Simulation summary

| crystal | symmetry | method | remark | result |
|---|---|---|---|---|
| tetragonal WB | - | r2SCAN + Boltzmann transport | this method missed its lab check | λa at 295 K, electron mean free path from (ρλ)_a/ρph,a 6.95 nm; c-axis electron mean free path at 295 K, ρλ/ρph 7.80 nm; current-weighted electron MFP along a at 295 K 7.61 nm; current-weighted electron MFP along c at 295 K 8.18 nm |
| WPt2 | Immm | RPBE + Boltzmann transport | the same calculation in r2SCAN missed its lab check | λa at 295 K, electron mean free path from (ρλ)_a/ρph,a 5.32 nm; λb at 295 K, electron mean free path from (ρλ)_b/ρph,b 5.46 nm; c-axis electron mean free path at 295 K, ρλ/ρph 5.02 nm; current-weighted electron MFP along a at 295 K 7.00 nm; current-weighted electron MFP along b at 295 K 5.81 nm; current-weighted electron MFP along c at 295 K 5.73 nm |